Ti(N(CH3)2)2Cl2 adsorbed on Al-terminated γ-TiAl(110) precovered with 3.7 N(CH3)2 per nm², 1.37 nm² cell / rev-vdW-DF2 / max. Ti-N bond length (adsorbate): 1.88 Å / max. C-N bond length (adsorbate): 1.46 Å / max. Ti-Cl bond length (adsorbate): 2.27 Å